A Mo-for-Ti substitution (MoTi) in rhombohedral BaO₃Ti was studied in DD-RSH-CAM (remark: a charge may not be stable; less sure for a partly filled d or f shell; the carriers may be the host's own), where its (-2/-1) double acceptor level above the valence band equals 3.71 eV and its (-2/-1) double acceptor level below the conduction band equals 1.48 eV.